Simulation summary

alpha-PtO<sub>2</sub> (space group P-3m1), two-dimensional (2D) nanosheet, number of layers: 3 by r2SCAN → ionization potential 7.25 eV
GaTe (space group R3m), two-dimensional (2D) nanosheet, 1L nanosheet by HSE06@PBE → ionization potential 5.66 eV [measured: GaTe (C2/m): ionisation energy 4.95 eV]